Calculations on the aqueous reaction HCl + [Si(OH)3(OIn(OH)3)]⁻ → Si(OH)4 + [InCl(OH)3]⁻ (undissociated molecules at 1 mol/L in pure water, no explicit solvent) with r2SCAN-D4/SMD//B3LYP-D4 (remark: checked against only a few measurements) yield a reaction free energy at 25 °C of -74.8 kJ/mol.

With PBE0-D3(BJ)/SMD//B3LYP-D4, we obtain for the aqueous reaction HCl + Ga(OH)2(AsH2)(H2O) → AsH3 + GaCl(OH)2(H2O) (undissociated molecules at 1 mol/L in pure water, no explicit solvent) (remark: checked against only a few measurements) a reaction free energy at 25 °C of -62.6 kJ/mol.

Calculations on the formation of Si(CH3)3(OC(O)(CH3)) and Si(OH)4 from Si(CH3)3(OSi(OH)3) and CH3COOH in water (undissociated molecules at 1 mol/L in pure water, no explicit solvent) with ωB97M-V/SMD//B3LYP-D4 (remark: checked against only a few measurements) yield a reaction free energy at 25 °C of 16.6 kJ/mol and an electronic energy difference ΔE_el (products minus reactants) of 20.2 kJ/mol.

With ωB97M-V/C-PCM//B3LYP-D4, we obtain for the transformation of HF plus Hf(OH)3(NH2) into NH3 plus HfF(OH)3 under aqueous conditions (undissociated molecules at 1 mol/L in pure water, no explicit solvent) (remark: checked against only a few measurements) a reaction free energy at 25 °C of -145.8 kJ/mol.

With PBE0-D3(BJ)/SMD//B3LYP-D4, we obtain for the aqueous reaction HF + Ge(OH)3(NHGeH3) → GeH3(NH2) + GeF(OH)3 (undissociated molecules at 1 mol/L in pure water, no explicit solvent) (remark: checked against only a few measurements; the continuum hydrates HF too weakly) a reaction free energy at 25 °C of -34.4 kJ/mol.

Calculations on the transformation of NH2OH plus Si(OH)(NH2)2(NHSiH3) into Si(OH)(NH2)2(ONH2) plus SiH3(NH2) under aqueous conditions (undissociated molecules at 1 mol/L in pure water, no explicit solvent) with PBE0-D3(BJ)/SMD//B3LYP-D4 (remark: checked against only a few measurements) yield a reaction free energy at 25 °C of -22.4 kJ/mol.

Calculations on HF(aq) + Y(OH)2(OYCl2(H2O))(H2O)(aq) → YFCl2(H2O)(aq) + Y(OH)3(H2O)(aq) (undissociated molecules at 1 mol/L in pure water, no explicit solvent) with ωB97M-V/C-PCM//B3LYP-D4 (remark: checked against only a few measurements) yield a reaction free energy at 25 °C of -10.0 kJ/mol.

With LC-ωPBE-D3(BJ)/SMD//B3LYP-D4, we obtain for the aqueous reaction HF + Si(OH)3(C(SiH3)3) → SiF(OH)3 + SiH3(CH(SiH3)2) (undissociated molecules at 1 mol/L in pure water, no explicit solvent) (remark: checked against only a few measurements; the continuum hydrates HF too weakly) a reaction free energy at 25 °C of -109.3 kJ/mol.

With PBE0-D3(BJ)/SMD//B3LYP-D4, we obtain for the transformation of SiHF2(SiH3) plus H2O2 into SiHF2(OSiH3) plus H2O under aqueous conditions (undissociated molecules at 1 mol/L in pure water, no explicit solvent) (remark: checked against only a few measurements) a reaction free energy at 25 °C of -526.7 kJ/mol.

Calculations on the reaction of W(O)2(OH)(OW(O)2(OH)) with HCl in water to yield W(O)2Cl(OH) and W(O)2(OH)2 (undissociated molecules at 1 mol/L in pure water, no explicit solvent) with LC-ωPBE-D3(BJ)/SMD//B3LYP-D4 (remark: checked against only a few measurements) yield a reaction free energy at 25 °C of 3.3 kJ/mol.

Calculations on the aqueous reaction H4F2O3Si3 (SMILES F[Si]1(F)O[SiH2]O[SiH2]O1) + H2O → SiF2(OH)(OSiH2OSiH2OH) (undissociated molecules at 1 mol/L in pure water, no explicit solvent) with DLPNO-CCSD(T)/CBS//B3LYP-D4 plus ωB97M-V/SMD solvation (remark: checked against only a few measurements) yield a reaction free energy at 25 °C of 5.9 kJ/mol.

Calculations on the aqueous reaction H2O2 + In(OH)2(PH2)(H2O) → H2O + In(OH)2(OPH2)(H2O) (undissociated molecules at 1 mol/L in pure water, no explicit solvent) with r2SCAN-D4/SMD//B3LYP-D4 (remark: checked against only a few measurements) yield a reaction free energy at 25 °C of -287.9 kJ/mol.

Calculations on the transformation of H2O2 plus Si2H6 into SiH3(OOH) plus SiH4 under aqueous conditions (undissociated molecules at 1 mol/L in pure water, no explicit solvent) with r2SCAN-D4/SMD//B3LYP-D4 (remark: checked against only a few measurements) yield a reaction free energy at 25 °C of -58.6 kJ/mol.

Calculations on the reaction of Nb(O)(OH)2(NHNb(O)(OH)2) with H2O2 in water to yield Nb(O)(OH)2(NH2) and Nb(O)(OH)2(OOH) (undissociated molecules at 1 mol/L in pure water, no explicit solvent) with LC-ωPBE-D3(BJ)/SMD//B3LYP-D4 (remark: checked against only a few measurements) yield a reaction free energy at 25 °C of -49.8 kJ/mol.

Calculations on the transformation of H2O2 plus SiH2(OH)(SiH2SiH3) into H2O plus SiH2(OH)(OSiH2SiH3) under aqueous conditions (undissociated molecules at 1 mol/L in pure water, no explicit solvent) with ωB97M-V/SMD//B3LYP-D4 (remark: checked against only a few measurements) yield a reaction free energy at 25 °C of -523.4 kJ/mol and an electronic energy difference ΔE_el (products minus reactants) of -541.1 kJ/mol.

Calculations on the formation of Si(OH)(NHSiH3)2(OS(O)2(OH)) and SiH3(NH2) from H2SO4 and Si(OH)(NHSiH3)3 in water (undissociated molecules at 1 mol/L in pure water, no explicit solvent) with ωB97M-V/C-PCM//B3LYP-D4 (remark: checked against only a few measurements) yield a reaction free energy at 25 °C of -48.5 kJ/mol.

Calculations on the aqueous reaction Br2 + SiH2(SiH3)2 → HBr + SiHBr(SiH3)2 (undissociated molecules at 1 mol/L in pure water, no explicit solvent) with ωB97M-V/SMD//B3LYP-D4 (remark: checked against only a few measurements) yield a reaction free energy at 25 °C of -189.7 kJ/mol and an electronic energy difference ΔE_el (products minus reactants) of -192.0 kJ/mol.

With DLPNO-CCSD(T)/CBS//B3LYP-D4 plus ωB97M-V/SMD solvation, we obtain for the aqueous reaction HF + SiCl(SiH3)3 → HCl + SiF(SiH3)3 (undissociated molecules at 1 mol/L in pure water, no explicit solvent) (remark: checked against only a few measurements; the continuum hydrates HF too weakly) a reaction free energy at 25 °C of -6.7 kJ/mol.

Calculations on the aqueous reaction H2O2 + Si(OH)4 → H2O + Si(OH)3(OOH) (undissociated molecules at 1 mol/L in pure water, no explicit solvent) with LC-ωPBE-D3(BJ)/SMD//B3LYP-D4 (remark: checked against only a few measurements) yield a reaction free energy at 25 °C of 26.2 kJ/mol.

Calculations on the transformation of HCl plus Hf(OH)3(NH2) into NH3 plus HfCl(OH)3 under aqueous conditions (undissociated molecules at 1 mol/L in pure water, no explicit solvent) with LC-ωPBE-D3(BJ)/SMD//B3LYP-D4 (remark: checked against only a few measurements) yield a reaction free energy at 25 °C of -119.9 kJ/mol.

Calculations on the aqueous reaction CH3COOH + W(O)2(OH)(OW(O)2(OH)) → W(O)2(OH)(OC(O)(CH3)) + W(O)2(OH)2 (undissociated molecules at 1 mol/L in pure water, no explicit solvent) with r2SCAN-D4/SMD//B3LYP-D4 (remark: checked against only a few measurements) yield a reaction free energy at 25 °C of 33.4 kJ/mol.

With ωB97M-V/C-PCM//B3LYP-D4, we obtain for the aqueous reaction HOOCCOOH + Sn(OH)3(OGa(OH)2(H2O)) → Ga(OH)2(OC(O)(C(O)(OH)))(H2O) + Sn(OH)4 (undissociated molecules at 1 mol/L in pure water, no explicit solvent) (remark: checked against only a few measurements) a reaction free energy at 25 °C of -22.7 kJ/mol.

With PBE0-D3(BJ)/SMD//B3LYP-D4, we obtain for the aqueous-phase reaction H2O2 + SiF3(N(SiH3)2) → SiF3(OOH) + SiH3(NHSiH3) (undissociated molecules at 1 mol/L in pure water, no explicit solvent) (remark: checked against only a few measurements) a reaction free energy at 25 °C of 6.2 kJ/mol.

Calculations on the transformation of H2O plus SiF2(OH)(OSiF3) into SiF3(OH) plus SiF2(OH)2 under aqueous conditions (undissociated molecules at 1 mol/L in pure water, no explicit solvent) with ωB97M-V/SMD//B3LYP-D4 (remark: checked against only a few measurements) yield a reaction free energy at 25 °C of -11.0 kJ/mol and an electronic energy difference ΔE_el (products minus reactants) of 7.2 kJ/mol.

With LC-ωPBE-D3(BJ)/SMD//B3LYP-D4, we obtain for the aqueous reaction H2O2 + SiH(SiH3)3 → SiH(OOH)(SiH3)2 + SiH4 (undissociated molecules at 1 mol/L in pure water, no explicit solvent) (remark: checked against only a few measurements) a reaction free energy at 25 °C of -28.4 kJ/mol.

Calculations on the aqueous reaction HF + H4O6Si2 (SMILES O[Si]1(O)O[Si](O)(O)O1) → Si(OH)3(OSiF(OH)2) (undissociated molecules at 1 mol/L in pure water, no explicit solvent) with PBE0-D3(BJ)/SMD//B3LYP-D4 (remark: checked against only a few measurements; the continuum hydrates HF too weakly) yield a reaction free energy at 25 °C of -108.5 kJ/mol.

With ωB97M-V/C-PCM//B3LYP-D4, we obtain for the aqueous reaction H2O + SiF3(OS(O)2(OH)) → H2SO4 + SiF3(OH) (undissociated molecules at 1 mol/L in pure water, no explicit solvent) (remark: checked against only a few measurements) a reaction free energy at 25 °C of -48.1 kJ/mol.

Calculations on the aqueous reaction HOOCCOOH + Sn(OH)2(CH3)(OSn(OH)2(CH3)) → Sn(OH)3(CH3) + Sn(OH)2(CH3)(OC(O)(C(O)(OH))) (undissociated molecules at 1 mol/L in pure water, no explicit solvent) with ωB97M-V/SMD//B3LYP-D4 (remark: checked against only a few measurements) yield a reaction free energy at 25 °C of -24.3 kJ/mol and an electronic energy difference ΔE_el (products minus reactants) of -5.2 kJ/mol.

With DLPNO-CCSD(T)/CBS//B3LYP-D4 plus ωB97M-V/SMD solvation, we obtain for the aqueous reaction H2O + GeHF2(SiH3) → H2 + GeF2(OH)(SiH3) (undissociated molecules at 1 mol/L in pure water, no explicit solvent) (remark: checked against only a few measurements) a reaction free energy at 25 °C of -23.1 kJ/mol.

With PBE0-D3(BJ)/SMD//B3LYP-D4, we obtain for the aqueous reaction Si(OH)3(CH3) + HF → SiF(OH)2(CH3) + H2O (undissociated molecules at 1 mol/L in pure water, no explicit solvent) (remark: checked against only a few measurements; the continuum hydrates HF too weakly) a reaction free energy at 25 °C of -37.8 kJ/mol.

With PBE0-D3(BJ)/SMD//B3LYP-D4, we obtain for the transformation of H2O2 plus SiH(SiH3)2(OSiH3) into H2O plus Si(OH)(SiH3)2(OSiH3) under aqueous conditions (undissociated molecules at 1 mol/L in pure water, no explicit solvent) (remark: checked against only a few measurements) a reaction free energy at 25 °C of -423.4 kJ/mol.

With ωB97M-V/C-PCM//B3LYP-D4, we obtain for H2O2(aq) + Zn(OH)(OSn(OH)3)(H2O)2(aq) → Sn(OH)3(OOH)(aq) + Zn(OH)2(H2O)2(aq) (undissociated molecules at 1 mol/L in pure water, no explicit solvent) (remark: checked against only a few measurements) a reaction free energy at 25 °C of 29.9 kJ/mol.